First-principles data

Compound & Symmetry & Functional & Result \\
\hline
Cu1 Sc1 Se2 Sn1 Te1 & Cmcm, #63 & DFT (r2SCAN) & dNN(Cu–Se) 2.42 Å; dNN(Cu–Te) 2.62 Å; dNN(Sc–Se) 2.75 Å; dNN(Sn–Se) 3.04 Å \\
C₁₄H₁₀HgN₆S₂ & C2/c, #15 & r2SCAN+rVV10 & electron effective mass along b 0.76 m_e; effective electron mass at 5° to the c direction 4.5 m_e; effective electron mass at 5° to the a* axis 17 m_e \\